decomposition of *Ru(CO)5 to *Ru(CO)4 and *CO on NH-modified Ru(0001) (NH coverage 7.5 nm⁻²), simulation cell of 1.59 nm² in the surface plane
functional: rev-vdW-DF2
remark: this method missed its lab check on clean surfaces' barriers; the layer has a lower arrangement that the search missed
change in transition-state energy from the clean surface, with both energies relative to the gas: 0.20 eV

MoO2(acac)2* → MoO(acac)2* + O* on Mo(110), Si precoverage 11.4 nm⁻², 1.75 nm² cell, acac: acetylacetonate
functional: rev-vdW-DF2
remark: this method missed its lab check on clean surfaces' barriers; the surface itself rearranges; only an estimate, as no saddle converged; it binds differently on the clean surface
change in transition-state energy from the clean surface, with both energies relative to the gas: 3.97 eV

reaction Rh(C2H4)2(acac)* → Rh(C2H4)(acac)* + C2H4* on Rh(211) precovered with 11.2 B per nm², 1.78 nm² cell, acac: acetylacetonate
functional: RPBE//rev-vdW-DF2
remark: DFT didn't follow the whole path; it binds differently on the clean surface; the top lies below the separated reactants or products
change in transition-state energy from the clean surface, with both energies relative to the gas: -0.60 eV

decomposition of adsorbed Ir(CH2CHCH2)(CO)3 to adsorbed Ir(CH2CHCH2)(CO)2 and CO over the iridium (111) surface with 5.6 preadsorbed CO per square nanometer, simulation cell of 1.61 nm² in the surface plane
functional: RPBE//rev-vdW-DF2
remark: the barrier may be far too high, as the path may not begin at the reactant's lowest pose; the clean surface's value is doubtful; it binds differently on the clean surface
change in transition-state energy from the clean surface, with both energies relative to the gas: 2.44 eV